DFT results

[DFT-HSE06] TaReTe₄ (Pmmn): calculated band gap = 0.98 eV
[DFT-HSE06] InAl₂P₂Sb (Imm2): mean atomic volume = 24.8 A^3/atom
[Stillinger-Weber (force field)] Zn₄TeSSe₂ (Cm), [010] axis strained uniaxially by +2.4%: strain energy per atom = 4.380 meV per atom, axial stress under uniaxial loading (tensile positive) = 2.464 GPa
[DFT-r2SCAN] AuSnSb (F4̄3m): mean atomic volume = 26.1 A^3/atom